Sr3GaN3 [P63/m], (0001) surface
functional: the study of adsorption in HSE06 (starting from r2SCAN+rVV10's structures)
adsorption energy E_ads of S at the HSE06 level: -0.99 eV

Ba12Mg2ZrAs8Te4 [P2], (100) surface
functional: the study of adsorption in HSE06 (starting from r2SCAN+rVV10's structures)
adsorption energy E_ads of S at the HSE06 level: -1.19 eV